Simulation summary

crystal  space group  case  method  result
TcMo₂TaSc₁₇O₃₆  P1, no. 1  -  DFT-r2SCAN  elastic shear modulus 80 GPa; elastic modulus 210 GPa
ZrGeSi  Cmcm, no. 63  -  DFT-PBEsol  ΔE_f -0.7 eV/atom
ZnSe₂O₅  Pbcn, no. 60  temperature: 300, carriers: holes, doping: 19  AMSET in r²SCAN with spin-orbit coupling  hole mobility at room temperature (AMSET) 7 cm²/(V s); Seebeck coefficient calculated with AMSET at room temperature and a hole concentration of 10¹⁹ cm⁻³ 328 uV/K; AMSET-calculated p-type power factor maximized over carrier concentration at room temperature 6.2 μW/(cm K²)
Li2TiBr2Cl4  P42/mnm  -  DFT-r2SCAN  magnetic moment 0.0 μ_B/atom